DFT results

Pollmann-Büttner model on r²SCAN, with the ions' screening gives CuMg₃₁N₃₂NbTi₇ (P1, no. 1) an Eb (direct exciton, electronic + ionic screening) of 0.0561 eV and a direct exciton radius aX (lattice polarisation included) of 9.6 angstrom.